First-principles data

NiIrSe4 (space group P2/m); r2SCAN+rVV10; first-neighbor distance r(Ni–Se) 2.37 Å; first-neighbor distance r(Ir–Se) 2.46 Å
Ga<sub>2</sub>PdLa (space group Cmmm); r2SCAN; C44 45.8 GPa; C55 25.8 GPa; C66 51.9 GPa
Sc5MgCu4 (space group P4/mmm); r2SCAN; hyperbolic window width 0.00 eV; avg. Im ε<sub>inter</sub> for λ from 800 to 2500 nm 25
Fe<sub>2</sub>YCaO<sub>6</sub> (space group Pmn2<sub>1</sub>); r2SCAN+U; splitting between the top valence band and the next same-spin band 0.20 eV
ZnCa<sub>2</sub>Si<sub>3</sub> (space group Fmmm); r2SCAN; unscreened Drude plasma energy 3.64 eV; smallest principal Drude plasma energy ħω_p 2.36 eV; energy of the lowest plasmon mode 14.19 eV; percentage of solar radiation absorbed by an opaque slab 56 %; daylight transmittance of a 10 nm film 49 %; hyperbolic window width 0.00 eV
ordered Y<sub>4</sub>Sn<sub>2.5</sub>Ge<sub>0.5</sub> (space group I-4); r2SCAN (remark: metallic, and in good metals electrons carry most of the heat); B/G 1.66; longitudinal wave speed c<sub>L</sub> 4.47 km/s; shear sound velocity 2.58 km/s; mean sound velocity v<sub>m</sub> 2.87 km/s; Θ<sub>D</sub> 281 K; κ<sub>min</sub> 0.58 W/(m K)
Ga<sub>3</sub>AgY<sub>2</sub> (space group P6<sub>3</sub>/mmc); r2SCAN; resistivity–mean free path product along the worst axis 39.7 ×10⁻¹⁶ Ω m²
Rb<sub>2</sub>RhI<sub>6</sub>O<sub>18</sub> (space group R-3); r2SCAN; electron density-of-states effective mass 19 m0; effective conduction band density of states (300 K) 2.1e+21 cm^-3; gap to the next-higher conduction band in the same spin channel 2.18 eV; hole effective mass m<sub>h</sub>* 35 m0; hole density-of-states effective mass 19 m0; effective valence band density of states (300 K) 2.1e+21 cm^-3